DFT results

LAK on r2SCAN geometries predicts that a Zn atom (bonded to 4 O; 3.82 Å from the defect) at an O vacancy (charge 0; the missing O was bonded to 2 Ga and 2 Zn; nearest metals Zn at 1.5 Å, Ga at 1.5 Å, Zn at 2.3 Å, Ga at 2.3 Å and Ga at 3.5 Å) in amorphous In-Ga-Zn oxide (In:Ga:Zn = 1:3:2) (remark: such values missed their lab check; a learned potential made the glass) has a quadrupole coupling C_Q of ⁶⁷Zn of 39.1 MHz.
HSE06 predicts that the silicon-arsenic pair ($\mathrm{Si_{i}}$–$\mathrm{As_{Si}}$) in Si (net magnetization 1 μB (q = +2), 0 μB (q = +1), metastable geometry for q = +1) (remark: one charge is never the lowest (negative U); it has rearranged away from the named sites; the pair isn't bound at some charges; such values missed their lab check) has an emission width at 0 K (electron capture at charge +2) of 0.12 eV.
HSE06 gives an O vacancy with added H and F near the interface of HfO2/SiO2 on Si0.75Ge0.25(001) strained to Si (in a-SiO$_2$, 0.1 Å from Si$_{0.75}$Ge$_{0.25}$/SiO$_2$ interface 1 at the top Si$_{0.75}$Ge$_{0.25}$(001) surface) (remark: one site in one model; not checked against measurements) a passivation reaction energy (negative if exothermic) exchanging atoms with H2 molecules and F2 molecules (Fermi level at mid-gap of Si0.75Ge0.25) of -4.04 eV and a passivation reaction energy (negative if exothermic) from HF (Fermi level at mid-gap of Si0.75Ge0.25) of -1.14 eV.
LAK on r2SCAN geometries gives an O atom (bonded to 4 In at 2.12 to 2.37 Å) in amorphous In-Ga oxide (In:Ga = 1:1) (defect-free, quenched sample 8) (remark: such values missed their lab check; a learned potential made the glass) a quadrupole coupling C_Q of ¹⁷O of 2.39 MHz.
HISS gives zirconium substituting for gallium in GaP (total magnetic moment 1 μB for q = 0 and 2 μB for q = -1) (remark: such values missed their lab check) a relaxation energy (charge 0, from the geometry of charge -1) of 0.08 eV, a Huang Rhys factor (charge 0, from the geometry of charge -1) of 3.1, an effective phonon energy (charge 0, along the 0/-1 configuration coordinate) of 22 meV, a relaxation energy (charge -1, from the geometry of charge 0) of 0.08 eV, a Huang Rhys factor (charge -1, from the geometry of charge 0) of 3.0 and an effective phonon energy (charge -1, along the 0/-1 configuration coordinate) of 22 meV.
r2SCAN predicts that one impact of a neutral 25 eV Ar atom on α-quartz SiO2(0001) with 9.7 geminal silanols per nm², after adding 5.6 HF per nm² (incident along the normal, aimed at a point 0.1 Å from the highest Si atom, on a line that passes 0.63 Å from O 3.1 Å above the top and 0.63 Å from H 2.6 Å above the top, slab at 0 K, at the moment of the greatest force on the projectile) (remark: not checked against measurements; one trajectory, not a mean) has a potential energy (relative to the slab at rest and the projectile far away) of 7.01 eV.
r2SCAN + Landauer transport gives F at the (11$\bar{2}$2)[1$\bar{1}$00] symmetric tilt grain boundary in hcp Ru (substitutional at Ru site, 1.06 solute atoms/nm²) (remark: this method missed its lab check on pure metals' clean boundaries; may not be converged) a specific resistance added to the clean boundary's of 0.094 fΩ m², a specific resistance of 0.486 fΩ m², a mean electron reflection probability of 45.0 % and a Landauer conductance per area of 0.9253 ×10¹⁵ S/m².
r2SCAN predicts that an extra Ni atom in amorphous SiOₓ with x = 1.75 (defect charge +1, energetically preferred site of each cell, arithmetic mean over cells) (remark: this method missed its lab check; the glass is a bond-switching model) has a distance from Ni to its nearest atom of 1.97 Å.
RPBE//r2SCAN+rVV10 gives the reaction Sc(OiPr)* + 2 F* → Sc vacancy + ScF2(OiPr)(g) at a top Sc atom (originally bonded to 5 F) on 5-coordinated surface site of ScF$_3$ (100) (surface area of 1.62 nm² per cell) (remark: not checked against measurements; includes a rearrangement of the surface; the vacancy's form may be peculiar to r2SCAN+rVV10) a desorption energy of the etch product of 4.23 eV.
r2SCAN predicts that the 48 In atoms in amorphous In-Zn oxide (In:Zn = 2:1) (defect-free, quenched sample 6) (remark: not checked against measurements; a learned potential made the glass) has a mean initial-state In 1s binding-energy shift (of the 18 bonded to 5 O, relative to the mean of all) of 0.03 eV and a mean initial-state In 1s binding-energy shift (of the 28 bonded to 6 O, relative to the mean of all) of -0.03 eV.
HSE06 predicts that Rh on Zn's site in wurtzite ZnO in P63mc (charge +2, spin 1/2, about Cs symmetry, nucleus: O with 1 Rh at 1.93 Å and 3 Zn at 2.00 to 2.09 Å, 1.93 Å from the atom with the most spin, mean of 2 alike) has a principal ¹⁷O hyperfine value (smallest in size) of -10.2 MHz, a principal ¹⁷O hyperfine value (middle in size) of -13.7 MHz, a principal ¹⁷O hyperfine value (largest in size) of -81.3 MHz and a core-polarization part of the isotropic ¹⁷O hyperfine coupling of 18.0 MHz.
r2SCAN-D4//ωB97X-D3(BJ) predicts that the gas-phase abstraction Ru(acac)2(CO)2 + OH → Ru(CH3C(O)CHC(CH2)O)(acac)(CO)2 + H2O (acac: acetylacetonate) (remark: the same calculation in ωB97M-V missed its lab check on transition metals' reaction enthalpies) has a reaction enthalpy at 298 K of -106.2 kJ/mol.
r2SCAN+rVV10 gives bismuth substituting for sulfur in 1T-HfS$_2$ a distance from the Bi atom to its nearest neighbour, Hf (charge +1) of 3.15 Å, a displacement of the Bi atom from the lattice site (charge +1) of 0.64 Å, a distance from the Bi atom to its nearest neighbour, Hf (charge 0) of 2.99 Å, a displacement of the Bi atom from the lattice site (charge 0) of 0.54 Å, a distance from the Bi atom to its nearest neighbour, Hf (charge -1) of 2.87 Å and a displacement of the Bi atom from the lattice site (charge -1) of 0.50 Å.
TASK predicts that near-interface O vacancy in GeO$_2$/Ge(111) (2-coordinated site (all Ge) in amorphous GeO$_2$, 0.6 Å away from interface 1) (remark: one site in one model; not converged with the cell's size; the same calculation in HSE06 missed its lab check) has an effective correlation energy U (charge +1) of -0.94 eV.
LAK on r2SCAN geometries gives a Ga atom (bonded to 5 O; 3.94 Å from the defect) at an O vacancy holding one H (charge -1; as H on metal; the missing O was bonded to 1 In and 2 Ga; nearest metals Ga at 1.3 Å, Ga at 2.0 Å, In at 2.2 Å, Ga at 3.5 Å and Ga at 3.6 Å) in amorphous indium gallium oxide with an atomic In:Ga ratio of 1:5 (remark: such values missed their lab check; a learned potential made the glass; metals trap two of the electrons, and in HSE06 such forms are almost never as stable as charge +1) a quadrupole coupling C_Q of ⁷¹Ga of 21.6 MHz.
harmonic transition-state theory on rev-vdW-DF2 gives the reaction Rh(CH2CHCHCH2)(Cp)* → Rh(Cp)* + CH2CHCHCH2* on Rh(111) precovered with 5.7 NH per nm² (1.57 nm² cell) (remark: this method missed its lab check on clean surfaces' barriers; the barrier may be too high, as the path starts above the reactants' lowest state; the saddle has no imaginary mode on a rigid slab; DFT didn't follow the whole path; may be too fast, as any rise to the separated fragments isn't counted) a log10 of the reaction probability per collision from the gas (300 °C, if the layer doesn't block it) of -4.3.
HSE06 gives manganese substituting for aluminum in luzonite Ga$_{0.75}$Al$_{0.25}$As (atomically ordered alloy) a distance from the Mn atom to its nearest neighbour, As (charge 0) of 2.49 Å, a displacement of the Mn atom from the lattice site (charge 0) of 0.01 Å, a distance from the Mn atom to its nearest neighbour, As (charge -1) of 2.51 Å and a displacement of the Mn atom from the lattice site (charge -1) of 0.00 Å.
ωB97M-V//r2SCAN+rVV10 predicts that the ligand transfer F* + Zn(C2H5)2 → C2H5* + ZnF(C2H5), which hands C2H5 to a top Al atom (originally bonded to 4 F and 2 O) on amorphous form of AlOF (surface area of 1.39 nm² per cell) (remark: not checked against measurements; one site of one small amorphous model; the starting site has a lower form) has an energy of the most strongly bound state found (relative to the separated reactants) of -1.42 eV.
RPBE on r2SCAN geometries predicts that vacancy-mediated iridium diffusion in ScAl in Pm$\bar{3}$m, #221 (on the Sc sublattice, in a pair with one Sc vacancy) (remark: not checked against measurements; may not be converged with the cell's size) has a solute-vacancy binding energy (positive if they attract) of 0.14 eV.
HSE06 predicts that the titanium-nitrogen pair ($\mathrm{Ti_{Hf}}$–$\mathrm{N_{O}}$) in ordered Hf$_{0.5}$Zr$_{0.5}$O$_2$ in Pc, #7 (polar orthorhombic phase, Hf and Zr in alternate (001) planes, charge 0, spin 1/2, on the O site with 2 Hf and 1 Zr at a mean 2.11 Å, about C1 symmetry, nucleus: O with 1 Hf at 2.05 Å, 1 Ti at 2.07 Å and 1 Zr at 2.16 Å, 2.62 Å from the atom with the most spin) (remark: this charge is never the stable one) has a principal ¹⁷O hyperfine value (smallest in size) of -2.72 MHz, a principal ¹⁷O hyperfine value (middle in size) of -3.05 MHz, a principal ¹⁷O hyperfine value (largest in size) of -22.2 MHz and a core-polarization part of the isotropic ¹⁷O hyperfine coupling of 5.23 MHz.
dielectric-dependent range-separated hybrid r2SCAN gives N on Se's site beside N on Se's site across the layer in free-standing monolayer 2H-MoSe2 (remark: such values missed their lab check) a transition level above valence band (0/-1) of 1.82 eV, a transition level below conduction band (0/-1) of 0.61 eV, a transition level relative to the vacuum level (0/-1) of -4.16 eV, a transition level above valence band (-1/-2) of 2.00 eV, a transition level below conduction band (-1/-2) of 0.43 eV and a transition level relative to the vacuum level (-1/-2) of -3.98 eV.
r2SCAN+rVV10 predicts that a surface Hf atom (bonded to 5 O and N, and to Cl of the adsorbate; 1.2 Å below the adsorbate-free surface's top heavy atom) beside reacted HCl (split into Cl (on Hf) and H (on O)) on aminated monoclinic HfO2(001), with 3.8 bridging NH2 and 3.8 bridging OH per nm² (coverage 0.95 per nm²) (remark: the surface is metastable, as it has a lower form; other products may be lower) has a shortest bond length Hf-O of 2.06 Å, a longest bond length Hf-O of 2.24 Å, a bond length Hf-N of 2.22 Å and a bond length Hf-Cl (to the adsorbate) of 2.61 Å.
harmonic transition-state theory on optB88-vdW//rev-vdW-DF2 gives the splitting of surface-bound CH$_3$OH into surface-bound CH$_3$O and H on the iridium (111) surface already carrying 1.9 ethylcyclopentadienyl ligands per square nanometer (in-plane cell area 1.61 nm²) (remark: the same calculation in rev-vdW-DF2 missed its lab check on clean surfaces' barriers; any barrier to entering the layer is left out) a log10 of the reaction probability per collision from the gas (300 °C, if the layer doesn't block it) of -3.1.
r2SCAN predicts that an In atom (bonded to 4 O; to 5 O without the defect; 2.55 Å from the defect) at an O vacancy (charge 0; the missing O was bonded to 2 In and 2 Zn; nearest metals Zn at 1.6 Å, Zn at 1.8 Å, In at 1.8 Å, In at 2.5 Å and Zn at 3.7 Å) in amorphous multicomponent oxide with In, Ga and Zn cations in a mole ratio of 3:1:1 (remark: such values missed their lab check, which had only other elements; a learned potential made the glass) has a quadrupole coupling C_Q of ¹¹⁵In of 245 MHz and a field-gradient asymmetry η of 0.64.